first transition state in the aqueous cleavage of the Ge-Ge bond of Ge(GeH3)(OH)2-GeH3 (a cluster model of germanium) by water, 6 further explicit waters, in pure water, direct path with no adduct; at this point: Ge-O forms, Ge-Ge breaks and H transfer by ωB97M-V/SMD//B3LYP-D4 → Ge-Ge Wiberg bond order (bond to the leaving group) 0.16, intrinsic atomic orbital charge on the central Ge 1.28 e, intrinsic atomic orbital charge on the leaving Ge -0.38 e, Ge-O Wiberg bond order (forming bond) 0.69
second transition state in the aqueous cleavage of the Ge-Ge bond of GeH2-Ge on an edge of a ten-atom cage cut from germanium and capped with H, as on a (100) face (a cluster model of germanium) by HF2⁻, 3 further explicit waters, etchant at 1 mol/L, direct path with no adduct; at this point: H transfer by ωB97M-V/SMD//B3LYP-D4 → Ge-Ge Wiberg bond order (bond to the leaving group) 0.04, intrinsic atomic orbital charge on the central Ge 0.71 e, intrinsic atomic orbital charge on the leaving Ge -0.17 e
first transition state in the aqueous cleavage of the Ge-Ge bond of GeH2-Ge on an edge of a ten-atom cage cut from germanium and capped with H, as on a (100) face (a cluster model of germanium) by OH⁻, 3 further explicit waters, etchant at 1 mol/L, direct path with no adduct; at this point: Ge-O forms, Ge-Ge breaks and H transfer by ωB97M-V/SMD//B3LYP-D4 → Ge-Ge Wiberg bond order (bond to the leaving group) 0.58, intrinsic atomic orbital charge on the central Ge 0.47 e, intrinsic atomic orbital charge on the leaving Ge -0.20 e, Ge-O Wiberg bond order (forming bond) 0.40
intermediate in the aqueous cleavage of the Ge-Ge bond of Ge(OH)-Ge at a corner of a ten-atom cage cut from germanium and capped with H, as on a (111) face (a cluster model of germanium) by F⁻, 3 further explicit waters, etchant at 1 mol/L, direct path with no adduct; at this point: with the bond broken and a new group on the center by ωB97M-V/SMD//B3LYP-D4 → Ge-Ge Wiberg bond order (bond to the leaving group) 0.04, intrinsic atomic orbital charge on the central Ge 0.93 e, intrinsic atomic orbital charge on the leaving Ge -0.35 e, Ge-F Wiberg bond order (new bond) 0.53
transition state in the aqueous oxidation of the Ge-Ge bond of GeH2(GeH3)-GeH3 (a cluster model of germanium) by H2O2, 1 further explicit water, etchant at 1 mol/L, one-step oxidation; at this point: 2 Ge-O bonds form, Ge-Ge breaks and O-O breaks by ωB97M-V/SMD//B3LYP-D4 → Ge-Ge Wiberg bond order (bond to the leaving group) 0.82, intrinsic atomic orbital charge on the central Ge 0.24 e, intrinsic atomic orbital charge on the leaving Ge 0.32 e, Ge-O Wiberg bond order (forming bond) 0.21